Computed values

Formula & Symmetry & System & Method & Calculated bandgap energy [eV] & expt. \\
\hline
UAl2 & Fd-3m & +2% uniaxial strain along [001] & DFT-HSE06 & 0.00 & unstrained UAl2 (Fd-3m): band gap 0 eV (a metal, no gap) \\
MnRu2Ga & R-3m & +1.5% biaxial strain in the (10-10) plane, other dimensions held & DFT-r2SCAN & 0.00 & - \\
hexagonal SiO$_{2}$ & P6$_{3}$22, no. 182 & - & RS-DDH & 9.96 & SiO2 (amorphous, fused silica): band gap 9.0 eV (298 K) \\
monoclinic ZnWO$_{4}$ & P2/c, no. 13 & +1% biaxial strain parallel to (010) & GLLB-SC & 4.97 & - \\